DFT results

| crystal | functional | remark | result |
|---|---|---|---|
| isolated Ni adatom on Zn(0001) | r²SCAN+rVV10 | this method missed its lab check on barriers; the adatom is partly embedded, or the surface buckles under it | Ea for hopping along the fast-diffusion direction 0.028 eV; E_exch, barrier for swapping with a top-layer atom 0.576 eV |
| a single Pb adatom on Ti(0001) | GGA-PBEsol | the same calculation in r2SCAN+rVV10 missed its lab check on barriers; the program warned about an electronic state | Ea for hopping along the fast-diffusion direction 0.036 eV |
| isolated B adatom on Pd(100) | r²SCAN+rVV10 | this method missed its lab check on barriers; the saddle lies beneath the surface; the slab's magnetism may be an artefact | Ea for hopping along the fast-diffusion direction 0.913 eV |
| single Cu adatom on monolayer h-BN under 3% of biaxial tension | rev-vdW-DF2 | the same calculation in r2SCAN+rVV10 missed its lab check on barriers | Ea for hopping along the fast-diffusion direction 0.092 eV |